Simulation summary

At the HSE06 ΔSCF on r2SCAN+rVV10 geometries level, an Al atom (in C4H13AlN; bonded to 2 H and N, and to 2 O of the surface) of the adsorbed product of the step O-H* + AlH3(NEtMe2) → O-AlH2(NEtMe2)* + H2 on hydroxylated alpha-phase Al₂O₃ (0001) with 15.3 × 10¹⁴ bridging OH groups per cm² (areal coverage of 0.73 per square nanometer) (remark: its lab check passed, but had no case like this; the product may have lower forms) shows a XPS chemical shift of Al 2p3/2 from the substrate component of -0.14 eV.
At the PBEsol ΔSCF on r2SCAN+rVV10 geometries level, a surface Al atom (bonded to 3 N, and to O of the adsorbate; level with the adsorbate-free surface's top heavy atom; one of 2 alike) beside reacted hexafluoroacetylacetone (enol) (split into C5H2F5O2 (on Al and N) and F (on Al)) on bare (101̄0) face of AlN (areal coverage of 1.08 per square nanometer) (remark: its lab check passed, but had no case like this; other products may be lower) shows a XPS chemical shift of Al 2p3/2 from the substrate component of 1.08 eV.